orthorhombic La4N2Te3 (Pnma) was studied in r²SCAN+rVV10, where its electron effective mass equals 0.80 m0.
Within DFT (r2SCAN), Sc2Rh4GeSi (Amm2) is found to have an absorptive part of the interband relative permittivity at 0.5 eV of 34, an absorptive part of the interband relative permittivity at 0.75 eV of 33, an absorptive part of the interband relative permittivity at 1 eV of 19, an absorptive part of the interband relative permittivity at 1.25 eV of 15, an absorptive part of the interband relative permittivity at 1.5 eV of 15 and an absorptive part of the interband relative permittivity at 2 eV of 21.
monoclinic BiInS2 (P21/m) was studied in r²SCAN+rVV10 shifted to the HSE06 gap, where its n(589 nm) at 14° from c equals 3.70, its n (λ = 589 nm, E at 29° to a) equals 3.80 and its b-axis refractive index at 589 nm equals 3.79.
tetragonal Al3FeSi2 (I4cm) was studied in DFT (r2SCAN), where its maximum ρλ over the transport axes equals 80.3 ×10⁻¹⁶ Ω m².
rhombohedral PdRh2Sc4Zn (R-3m) was studied in DFT (r2SCAN), where its mean atomic volume equals 17.3 Å^3/atom.
cubic AcCaGaZn (F-43m) was studied in DFT (r2SCAN), where its n(Ga 4s) per atom summed over filled states equals 1.3, its gallium 4s band centre (filled states only, Fermi level at zero) equals -5.87 eV, its n(Ga 4p) per atom summed over filled states equals 2.6 and its gallium 4p band centre (filled states only, Fermi level at zero) equals -1.46 eV.
Within r²SCAN+rVV10, monoclinic Br7In4 (C2/c) is found to have an electron effective mass of 0.84 m0.
Within DFT (r2SCAN), Fe2Pd9In (P4/mmm) is found to have a relative change in magnetic moment per unit volumetric strain, (dM/M)/(dV/V) of 0.24 and a bulk modulus (K) of 176 GPa.
rhombohedral Bi2Cl12Cs4Mn (R-3m) was studied in r²SCAN+U+rVV10, where its m* of holes parallel to the (001) plane equals 1.3 m0 and its hole effective mass along [001] equals 31 m0.
Within DFT (r2SCAN), monoclinic CPt2Sc6 (P21/c) is found to have a partial DOS of Sc 3d states at E_F per eV and Sc atom of 0.97, a partial DOS of Pt 5d states at E_F per eV and Pt atom of 0.13 and a partial DOS of C 2p states at E_F per eV and C atom of 0.085.
RbNaZnS2 (C2/c) was studied in r²SCAN+rVV10, where its mean atoms-in-molecules (AIM) basin volume for Rb equals 29.7 Å3, its mean atoms-in-molecules (AIM) basin volume for Na equals 9.4 Å3, its mean atoms-in-molecules (AIM) basin volume for Zn equals 13.8 Å3 and its mean atoms-in-molecules (AIM) basin volume for S equals 35.8 Å3.
tetragonal CoPdSc2 (P4/mmm) was studied in DFT (r2SCAN), where its unscreened Drude plasma energy equals 4.65 eV, its minimum principal-axis bare plasma energy ħω_p,min equals 4.25 eV, its ħω of the lowest plasmon equals 12.23 eV, its localized surface plasmon resonance quality factor −ε_1/ε_2 at 633 nm equals 0.19, its opaque-surface solar absorptance α_sol equals 46 % and its luminous transmittance T_lum for a 10 nm thin film equals 33 %.
hexagonal AlO2Ti4Zn (P-6m2) was studied in DFT (r2SCAN), where its CIE L* equals 79, its redness (a*) equals 1, its CIELAB b* (+ yellow, − blue) equals 4 and its CIELAB chroma C* equals 5.
tetragonal Mo2Nd2O7 (I41/a) was studied in r²SCAN+U, where its electron density-of-states effective mass equals 1.1 m0, its CB effective density of states at 300 K equals 2.8e+19 per cm³, its E(next same-spin CB) − E(lowest CB) equals 0.44 eV, its energy separation to the opposite-spin conduction band minimum equals 1.33 eV, its effective hole mass equals 1.8 m0 and its density-of-states mass m_d* for holes equals 3.7 m0.
Within DFT (r2SCAN), tetragonal BiCd2NaO4 (I-4m2) is found to have a V_zz(Na) of 0.52 ×10²¹ V/m², a η_Q(Na) of 0.00, a Na quadrupolar coupling constant C_Q (absolute value) of 1.30 MHz, a maximum sodium nuclear quadrupole resonance (NQR) frequency of 0.652 MHz, a V_zz(Bi) of -15.8 ×10²¹ V/m² and a η_Q(Bi) of 0.00.
Within DFT (r2SCAN), monoclinic B2ScW (P2/c) is found to have an absorptive part ε_2 of the interband dielectric function averaged from 800 to 2500 nm of 26.
Sr2CuPtO6 (P21/c) was studied in r²SCAN+U, where its partial DOS of Sr 4d states at E_F per eV and Sr atom equals 0.056, its partial DOS of Cu 3d states at E_F per eV and Cu atom equals 0.25, its partial DOS of Pt 5d states at E_F per eV and Pt atom equals 1.00 and its partial DOS of O 2p states at E_F per eV and O atom equals 0.35.
Within DFT (r2SCAN), hexagonal Au3Ba2Mg6 (P-62m) is found to have a CIE L* of 88, a redness (a*) of 1, a CIELAB b* (+ yellow, − blue) of 1 and a CIELAB chroma C* of 2.
Within DFT (r2SCAN), UOs2 (Fd-3m) is found to have a real part of the dielectric function at 633 nm of -6.8 and an imaginary part of the relative permittivity at 633 nm of 30.
cubic Au4Ba3In4 (I-43m) was studied in DFT (r2SCAN), where its mean atomic volume equals 29.6 Å^3/atom.
cubic Au2PdSn (F-43m) was studied in DFT (r2SCAN), where its mean atoms-in-molecules (AIM) basin volume for Au equals 19.0 Å3, its mean atoms-in-molecules (AIM) basin volume for Pd equals 17.0 Å3 and its mean atoms-in-molecules (AIM) basin volume for Sn equals 17.0 Å3.
monoclinic Ag3Cl2F6Pt (C2/m) was studied in DFT (r2SCAN), where its mean atoms-in-molecules (AIM) basin volume for Ag equals 18.5 Å3, its mean atoms-in-molecules (AIM) basin volume for Pt equals 12.4 Å3, its mean atoms-in-molecules (AIM) basin volume for Cl equals 25.3 Å3 and its mean atoms-in-molecules (AIM) basin volume for F equals 13.4 Å3.
Within r²SCAN+rVV10, triclinic C16H11AgN4O3 (P-1) is found to have a mean atoms-in-molecules (AIM) basin volume for Ag of 20.9 Å3, a mean atoms-in-molecules (AIM) basin volume for C of 10.8 Å3, a mean atoms-in-molecules (AIM) basin volume for O of 16.1 Å3, a mean atoms-in-molecules (AIM) basin volume for N of 13.3 Å3 and a mean atoms-in-molecules (AIM) basin volume for H of 6.1 Å3.
Within DFT (r2SCAN), rhombohedral AlNa3O12S3 (R-3) is found to have a formation energy from the elements of -2.00 eV atom⁻¹.
tetragonal FeIrP2Sr (I-4m2) was studied in DFT (r2SCAN), where its magnitude of m_s(Fe) with SOC equals 2.22 Bohr magnetons.
Within DFT (r2SCAN), Ti4MoAu3 (P4/mmm) is found to have a Ti–Mo nearest-neighbor distance of 2.69 angstrom and a Ti–Au nearest-neighbor distance of 2.81 angstrom.
monoclinic C9H12N2O4 (Cc) was studied in r²SCAN+rVV10, where its distance to the convex hull equals 191 meV/atom, its energy of cohesion equals 4.76 eV atom⁻¹ and its density ρ equals 1.43 g/cm3.
Within hybrid DFT (HSE06), monoclinic AlNaO8W2 (C2/c) is found to have a calculated electronic band gap of 6.09 eV.
Within DFT (r2SCAN), tetragonal Ag2AsCsO4 (I-42m) is found to have a n(As 4p) per atom summed over filled states of 1.2, a DOS-weighted average of E − E_VBM over occupied As 4p states of -5.23 eV, a n(O 2p) per atom summed over filled states of 5.1 and a DOS-weighted average of E − E_VBM over occupied O 2p states of -3.12 eV.
The 99Ru Mössbauer parameters of tetragonal Ce2Mg17Ru4 (I-42m) was studied in DFT (r2SCAN), where its Ru isomer shift relative to Ru metal equals -0.44 mm/s, its Ru Mössbauer quadrupole coupling constant e²qQ equals 1.22 mm/s, its V_zz(Ru) equals 15.7 ×10²¹ V/m² and its η_Q(Ru) equals 0.08.
orthorhombic CGeSiY4 (Cmcm) was studied in DFT (r2SCAN), where its partial DOS of Y 4d states at E_F per eV and Y atom equals 0.081, its partial DOS of Ge 4s states at E_F per eV and Ge atom equals 0.002, its partial DOS of Ge 4p states at E_F per eV and Ge atom equals 0.059, its partial DOS of Si 3p states at E_F per eV and Si atom equals 0.058 and its partial DOS of C 2p states at E_F per eV and C atom equals 0.037.
Within r²SCAN+rVV10, triclinic C8H11Cl2O2PPd (P-1) is found to have a m_e* at 4° from b of 8.1 m0.